Q: What does RPBE on r²SCAN geometries give for an extra Pd atom in amorphous Ta75Si25 (relaxed from the largest voids, mean over sites) (remark: the same calculation in r2SCAN missed its lab check; a learned potential made the glass; single hops understate the barrier to diffusion)?
A: The E_m of the easiest single hop is 0.75 eV and the solution energy at the easiest hop's saddle against bulk Pd is 1.32 eV.